compound & symmetry & case & theory & calculated lowest direct bandgap [eV] \\
\hline
RuSe$_2$ (ruthenium diselenide) & Pa$\bar{3}$ & (001) facet, 5.9 Å film & PBE & 0.478 \\
SiGe$_5$(100) surface & I$\bar{4}$m2 & 6.0 Å film, hydrogen-capped & LDA & 1.492 \\
PbTiCl6 & R3 & - & LDA & 1.909 \\
WMoTe$_4$ & Pmma & - & vdW-DF & 0.831 \\